Within r²SCAN on HSE06 geometries, a pair made of a Sc dopant on an Al site and a Zr dopant on an Al site in wurtzite aluminum nitride (charge -1, spin 1, about Cs symmetry, nucleus: Al with 4 N at 1.80 to 1.91 Å, 3.2 Å from the atom with the most spin, mean of 2 alike) (remark: the isotropic part lacks core polarization) is found to have an isotropic ²⁷Al hyperfine coupling a of 12.5 MHz and an axial ²⁷Al hyperfine coupling b (A∥ = a + 2b) of 0.76 MHz.

Within r²SCAN+rVV10 with HSE06 band edges, the Cr interstitial in α-arsenic triselenide (best-case growth conditions for incorporation, μ_Cr = -1.8 eV with the elemental standard state as zero) (remark: a lower state may be missing; not checked against measurements) is found to have a formation energy with Fermi level at valence band top (charge +3) of -0.16 eV, a formation energy with Fermi level at valence band top (charge +2) of -0.12 eV, a formation energy with Fermi level at valence band top (charge +1) of 1.00 eV, a formation energy with Fermi level at valence band top (charge -1) of 3.76 eV, a formation energy with Fermi level at valence band top (charge -2) of 5.36 eV and a formation energy with Fermi level at valence band top (charge -3) of 7.14 eV.

Within r²SCAN+rVV10, one triplet O2 molecule in Ga2O3 (amorphous) (static geometry at the minimum-energy site of one simulation cell, centre 2.13 Å from the closest atom of the guest-free glass, closest contact O···O = 2.50 Å) (remark: a learned potential made the glass; bonds of the glass change; the search can miss sites where the gas takes an electron or reacts) is found to have a Bader charge of the molecule of -0.09 e, a share of the free molecule's spin that stays on it of 0.96, a bond length in the molecule of 1.225 Å, a largest displacement of an atom of the glass of 0.48 Å, a strain energy of the glass of 0.31 eV and a strain energy that stays once the gas is removed of 0.04 eV.

Within binary-encounter-Bethe (BEB) theory on G0W0 levels//ωB97X-D3(BJ), gaseous SnCl3(NCO) (name: trichloro(isocyanato)tin) (remark: not checked against measurements) is found to have an electron energy at the peak of the ionization cross section of 74 eV.